Calculated properties

With r2SCAN, we obtain for LaMo2Ge2C (space group P4/mmm) a density of states at the Fermi level of 0.47 per eV per atom.
Calculations on Mg2Rh5SnB2 (space group P4/mbm) with r2SCAN yield a density of states at the Fermi level of 0.21 per eV per atom.
Calculations on CoNi5Rh4 (space group C2/m) with r2SCAN yield a density of states at the Fermi level of 0.87 per eV per atom.
Calculations on Mg5Au2Zn (space group Pbam) with r2SCAN yield a density of states at the Fermi level of 0.29 per eV per atom.